DFT results

## orthorhombic CuFeTeSe (Pmm2)
r2SCAN results
atomic volume: 23.5 A^3/atom

## orthorhombic NiPdO$_2$ (Pmmm)
r2SCAN+U results
bulk modulus B$_0$: 196 GPa